First-principles data

We ran DFT-r2SCAN on the (20-21) surface of Zr3O (P6_322, #182) and found that its workfunction is 3.17 eV. When Cd4AlPTe4 (I-4, #82) is calculated with r²SCAN+rVV10, the calculated density is 5.36 g cm⁻³, the ΔE vs. competing phases is 106 meV/atom and the cohesive energy of the solid is 2.72 eV atom⁻¹.